DFT results

With HSE03, we obtain for Sn2GePb5 in Cmm2 (+1% equibiaxial strain in (001)) a volume of 38.1 Å³ per atom. With BEEF-vdW, we obtain for Cs2Pb2I4ClBr in Amm2 a volume of 48.0 Å³ per atom. Calculations on Cs2NaInH6 in Fm-3m (under 1.5 GPa) with TPSSh yield a calculated smallest direct gap of 2.844 eV. Calculations on Ba2SrTl2AsP3 in Cm with LDA (remark: doubtful: it includes the strain energy of another functional's geometry) yield a formation energy of -0.69 eV per atom. Calculations on ZrTiSnS6 in P3m1 with r2SCAN+rVV10 (remark: doubtful: it includes the strain energy of another functional's geometry) yield a formation energy of -1.32 eV per atom. Calculations on AuSI in P-1 with r2SCAN+D3(BJ) yield a volume of 28.4 Å³ per atom. Calculations on La6MnZnN2 in I4/mmm (-2.4% equibiaxial strain in (110)) with PBEsol yield a strain normal to the (110) plane of 2.069 %. With r2SCAN, we obtain for ZnGaNO in Pmc21 a mean lattice thermal conductivity at 300 K of 38.43 W/(m K) and a mean lattice thermal conductivity at 300 K with a single isotope of each element of 40.12 W/(m K).